amorphous ternary oxide containing indium and zinc in a mole ratio of 1 to 3, Zn atom (bonded to 4 O; 3.12 Å from the defect) at interstitial H (charge -1; as a hydroxyl; nearest metals Zn at 2.5 Å, Zn at 2.6 Å, Zn at 2.7 Å, Zn at 2.7 Å and In at 2.9 Å) by LAK on r2SCAN geometries (remark: such values missed their lab check; a learned potential made the glass; it may ionize in a larger cell; metals trap two of the electrons, and in HSE06 such forms are almost never as stable as charge +1; includes a lasting rearrangement of the glass) -> electric quadrupole interaction constant C_Q(⁶⁷Zn) 24.6 MHz
amorphous Ga-Zn oxide (Ga:Zn = 1:1), Zn atom (bonded to 4 O at 1.95 to 2.01 Å), defect-free, quenched sample 5 by LAK on r2SCAN geometries (remark: such values missed their lab check; a learned potential made the glass) -> electric quadrupole interaction constant C_Q(⁶⁷Zn) 33.0 MHz
amorphous ternary oxide containing indium and zinc in a mole ratio of 1 to 5, Zn atom (bonded to 4 O at 1.90 to 2.10 Å), quenched structure 3, no defects by LAK on r2SCAN geometries (remark: such values missed their lab check; a learned potential made the glass) -> electric quadrupole interaction constant C_Q(⁶⁷Zn) 20.5 MHz
amorphous ternary oxide containing gallium and zinc in a mole ratio of 1 to 5, Zn atom (bonded to 3 O; 3.53 Å from the defect) at an O vacancy holding one H (charge +1; as H on metal; the missing O was bonded to 1 Ga and 3 Zn; nearest metals Ga at 1.8 Å, Zn at 2.0 Å, Zn at 2.5 Å, Zn at 2.7 Å and Ga at 3.2 Å) by LAK on r2SCAN geometries (remark: such values missed their lab check; a learned potential made the glass) -> electric quadrupole interaction constant C_Q(⁶⁷Zn) 59.3 MHz